First-principles data

When the (211) surface of Re1 Sc1 (Pm-3m, no. 221) is calculated with DFT-r2SCAN, the work function is 3.12 eV.
When NbV6Ge6 (P6/mmm) is calculated with DFT-r2SCAN, the volume is 14.8 Å³/atom.
We ran PBE0 on Ca1 Cd1 Cs2 H6 (Fm-3m, no. 225) and found that its formation energy is -0.23 eV/atom.
When Si2H5Cl2 (P1) is calculated with r²SCAN+D4, the density is 1.36 g/cm³ and the energy above competing phases is 113 meV/atom.